Simulation summary

gas-phase ion-pair formation e⁻ + ZrF4(NHMe2) → ZrF3(NHMe2)⁺ + F⁻ + e⁻
functional: ωB97M-V//ωB97X-D3(BJ)
remark: not checked against measurements
thermochemical threshold Eth(0 K): 9.10 eV

electron-impact ion-pair formation from gas-phase RuCl₃(NH₂) giving RuCl₂(NH₂)⁺ and Cl⁻
functional: CCSD(T)//ωB97X-D3(BJ)
remark: not checked against measurements; some of this molecule's thresholds have a large triples correction
thermochemical threshold Eth(0 K): 7.73 eV

gas-phase dissociative electron attachment e⁻ + SnHEt3 → SnEt3 + H⁻
functional: r²SCAN-D4//ωB97X-D3(BJ)
remark: not checked against measurements
thermochemical threshold Eth(0 K): 2.39 eV

the gas-phase dissociative electron attachment e⁻ + Pt(acac) → Pt + acac⁻, acac: acetylacetonato
functional: ωB97M-V//ωB97X-D3(BJ)
remark: not checked against measurements; a ground state's spin is unsure
thermochemical threshold Eth(0 K): 0.09 eV

the gas-phase dissociative ionization e⁻ + BMe2(OH) → BMe(OH)⁺ + CH3 + 2 e⁻
functional: B2GP-PLYP-D3(BJ)//ωB97X-D3(BJ)
remark: not checked against measurements
thermochemical threshold Eth(0 K): 10.46 eV

electron-impact ion-pair formation from gas-phase AlH₂Br giving AlHBr⁺ and H⁻
functional: ωB97M-V//ωB97X-D3(BJ)
remark: not checked against measurements
thermochemical threshold Eth(0 K): 10.02 eV

CFI⁻ + Cl dissociation channel of electron attachment to an isolated CFClI molecule
functional: B2GP-PLYP-D3(BJ)//ωB97X-D3(BJ)
remark: not checked against measurements
thermochemical threshold Eth(0 K): 1.12 eV

the gas-phase ion-pair formation e⁻ + AlMe2(CH2Ph) → AlMe2⁺ + CH2Ph⁻ + e⁻
functional: ωB97M-V//ωB97X-D3(BJ)
remark: not checked against measurements
thermochemical threshold Eth(0 K): 8.27 eV

process e⁻ + InCl₃(AsH₃) → InCl₃⁻ + AsH₃ (DEA, gas phase)
functional: B2GP-PLYP-D3(BJ)//ωB97X-D3(BJ)
remark: not checked against measurements
thermochemical threshold Eth(0 K): -1.74 eV

gas-phase dissociative ionization e⁻ + Ru(dmpd) → Ru⁺ + dmpd + 2 e⁻, dmpd: 2,4-dimethylpentadienyl
functional: r²SCAN-D4//ωB97X-D3(BJ)
remark: not checked against measurements; an atom's spin-orbit lowering may be too small
thermochemical threshold Eth(0 K): 10.50 eV

the gas-phase ion-pair formation e⁻ + GeMe2(NH2) → GeMe(NH2)⁺ + CH3⁻ + e⁻
functional: PBE0-D3(BJ)//ωB97X-D3(BJ)
remark: not checked against measurements
thermochemical threshold Eth(0 K): 9.68 eV

dissociation of an isolated SiF(OH)₃ molecule into Si(OH)₃ and F⁻ upon capture of a free electron
functional: PBE0-D3(BJ)//ωB97X-D3(BJ)
remark: not checked against measurements
thermochemical threshold Eth(0 K): 3.55 eV

gas-phase ion-pair formation e⁻ + TaF5(NCMe) → TaF4(NCMe)⁺ + F⁻ + e⁻, NCMe: acetonitrile
functional: PBE0-D3(BJ)//ωB97X-D3(BJ)
remark: not checked against measurements
thermochemical threshold Eth(0 K): 8.88 eV

gas-phase DI channel e⁻ + GeClI₃ → 2e⁻ + GeClI₂⁺ + I
functional: B2GP-PLYP-D3(BJ)//ωB97X-D3(BJ)
remark: not checked against measurements
thermochemical threshold Eth(0 K): 10.18 eV

gas-phase dissociative electron attachment e⁻ + HfCl3(OPh) → HfCl2(OPh)⁻ + Cl
functional: B2GP-PLYP-D3(BJ)//ωB97X-D3(BJ)
remark: not checked against measurements
thermochemical threshold Eth(0 K): 4.12 eV

gas-phase dissociative ionization e⁻ + InMe3(SMe2) → InMe2(SMe2)⁺ + CH3 + 2 e⁻
functional: PBE0-D3(BJ)//ωB97X-D3(BJ)
remark: not checked against measurements
thermochemical threshold Eth(0 K): 7.69 eV